DFT results

As2 Mg1 Se4(101) surface (C2/m) by DFT (r2SCAN) -> γ_surf 0.12 J/m2